At the ωB97X-D3(BJ) level, gaseous Sn(SiCl3)Cl3⁻ (doublet, anion of: trichloro(trichlorosilyl)tin) shows a θ_max(Cl–Sn–Si) of 162 degrees.